monoclinic hafnia, H(i)–N(i) complex, net spin moment: 1 μB for charge -1, 0 μB for charge -2, metastable defect configuration for charge -2 by DFT-HSE06 (remark: one charge is never the lowest (negative U); the same atoms are lower as another defect; such values missed their lab check) => ΔE_rel at q = -1, initial geometry q = -2 1.56 eV, dimensionless Huang–Rhys coupling constant S for the defect relaxing in charge state -1 from its charge -2 geometry 48, effective mode energy in charge state -1, one-dimensional -1/-2 configuration coordinate 29 meV, ΔE_rel at q = -2, initial geometry q = -1 1.73 eV, dimensionless Huang–Rhys coupling constant S for the defect relaxing in charge state -2 from its charge -1 geometry 55, effective mode energy in charge state -2, one-dimensional -1/-2 configuration coordinate 28 meV
the reaction CHCCHCCHCO* → CHCCHCCH* + CO* on Ru(0001) by optB88-vdW//rev-vdW-DF2 (remark: not checked against measurements) => energy change of the surface reaction, each species adsorbed on its own -0.19 eV
substitutional F on the O site in amorphous Ga-Zn-O (Ga:Zn = 2:1), O site originally coordinated by two Ga (1.80, 1.84 Å) and one Zn (2.13 Å), Fermi level at the CBM, referenced to ½F2 and ½O2 by HISS (remark: a learned potential made the glass; not checked against measurements; one site in one model) => energy required to form the defect in charge state +1 -0.14 eV
hydroxylated (0001) slab of hexagonal La2O3 (OH coverage: 10.0 nm⁻²), Mo atom (in ClMoO2; bonded to 2 O and Cl, and to 2 O of the surface) of the adsorbed product of the step O-H* + MoO2Cl2 → O-MoO2Cl* + HCl, at a coverage of 0.83/nm² by r2SCAN ΔSCF on r2SCAN+rVV10 geometries (remark: its lab check passed, but had no case like this; one of several forms of this termination; the surface is metastable, as it has a lower form; its calibration, in a metal, may not carry over; the product may have lower forms; a little less sure, as it converged slowly; less sure for a transition metal in a compound) => EB(Mo 3d5/2) (adsorbate-free surface E_vac = 0, calibrated to one experimental line) 235.99 eV
ZrRu2 [P63/mmc], relaxed using the r2SCAN functional by DFT-PBEsol => average Fermi velocity 2.38 ×10⁵ m/s
4H-silicon carbide, W(i), 4H polytype, charge +3, spin 1/2, about Cs symmetry, nucleus: Si with 4 C at 1.83 to 1.99 Å and 1 W at 2.50 Å, 2.5 Å from the atom with the most spin, mean of 2 alike by DFT-HSE06 (remark: the isotropic part lacks core polarization) => ²⁹Si isotropic hyperfine coupling constant 13.8 MHz, anisotropic ²⁹Si hyperfine constant b (A∥ = a + 2b) -1.15 MHz
bare (0001) surface of α-Al2O3, ordered monolayer of the carboxylic acid C5H10O2 (R-COOH → RCOO* + H*, R = butyl, H* on a surface anion) by BEEF-vdW on rev-vdW-DF2 geometries (remark: this kind of calculation missed its lab check; at one density or more, a surface atom has sunk, which raises the work function, and another form may be as low) => grafting density σ with minimum energy per molecule (σ = 2.56, 3.41 or 5.11) 2.56 molecules/nm²
indium gallium oxide (amorphous, 1 In per 5 Ga), O atom (bonded to 3 Ga; 3.82 Å from the defect) at interstitial H (charge -1; as a hydroxyl; nearest metals Ga at 2.6 Å, Ga at 2.6 Å, In at 2.8 Å, Ga at 3.1 Å and Ga at 3.1 Å) by LAK on r2SCAN geometries (remark: such values missed their lab check; a learned potential made the glass; metals trap two of the electrons, and in HSE06 such forms are almost never as stable as charge +1) => ¹⁷O quadrupole coupling constant (C_Q) 5.05 MHz
melt-quenched amorphous InGaZnO4 (quench rate 3 K/ps), O atom (bonded to 1 In, 2 Ga and 1 Zn; 2.95 Å from the defect) at an O vacancy (charge +2; the missing O was bonded to 3 Ga; nearest metals Ga at 1.7 Å, Ga at 2.1 Å, Ga at 2.7 Å, Ga at 2.7 Å and In at 3.3 Å) by DFT-r2SCAN (remark: such values missed their lab check; a learned potential made the glass; includes a lasting rearrangement of the glass) => ¹⁷O quadrupole coupling constant (C_Q) -2.52 MHz, electric field gradient asymmetry parameter 0.81
orthorhombic (Pca2_1) Hf0.5Zr0.5O2(111) ferroelectric capacitor with Ru(0001) electrodes at zero bias, 6 cation planes thick, ordered alloy, hcp Ru strained to fit the film, abrupt single-domain model, polarization counted from cubic fluorite, with 1 O added for each outermost cation at its top interface, polarized away from the top interface, at the interface that the polarization points toward by r2SCAN+rVV10 (remark: not checked against measurements) => area-normalised count of contacts from film hafnium to electrode ruthenium 13.3 per nm², minimum distance between Hf in the film and Ru in the electrode 3.03 Å, mean interfacial bond length between film Hf and electrode Ru 3.33 Å
the gas-phase ligand exchange BBr3 + SiH3N(CH3)2 → BBr2N(CH3)2 + SiH3Br by r2SCAN-D4//ωB97X-D3(BJ) (remark: not checked against measurements) => ΔH‡(298 K) relative to separated reactants on the singlet surface -30.7 kJ mol⁻¹
diamond cubic silicon, C(i)–N(i) complex, charge 0, spin 1/2, about Cs symmetry, nucleus: Si with 1 N at 1.74 Å, 1 C at 1.84 Å and 3 Si at 2.32 to 2.50 Å, 1.84 Å from the atom with the most spin, mean of 2 alike by r2SCAN on HSE06 geometries (remark: the isotropic part lacks core polarization) => ²⁹Si isotropic hyperfine coupling constant 30.7 MHz, anisotropic ²⁹Si hyperfine constant b (A∥ = a + 2b) -0.97 MHz